{"compound": "amorphous InGaZnO4 (cooled at 270 K/ps)", "system": "O atom (neighbours Ga at 1.86 Å (which has 5 O), Zn at 1.94 Å (4 O), In at 2.13 Å (5 O); 2.62 Å from the defect) at an O vacancy (charge 0; the missing O was bonded to 2 Ga and 1 Zn; nearest metals Zn at 1.6 Å, Ga at 1.8 Å, Ga at 1.8 Å, Zn at 3.2 Å and In at 3.4 Å), 1 eV broadening, energy scale calibrated to ZnO's measured peak", "method": "LAK with a full core hole on r2SCAN geometries", "remark": "such values missed their lab check; a learned potential made the glass", "E_onset (O K-edge, σ = 0.25 Mb) [eV]": 531.00, "center of gravity of the O K-edge absorption from 528 to 548 eV [eV]": 538.41, "photon energy of the 1st of 3 absorption maxima at the oxygen K edge [eV]": 535.1, "position of the 2nd of 3 oxygen K-edge absorption peaks [eV]": 540.0, "O K-edge absorption peak energy (3rd of 3 peaks) [eV]": 545.5}